CaLa2O6Zr in R3, no. 146, at a temperature of 600 K by r2SCAN meta-GGA => cutoff frequency for 50% of the phonon heat transport in 100 nm grains 54 cm^-1, cutoff frequency for 90% of the phonon heat transport in 100 nm grains 168 cm^-1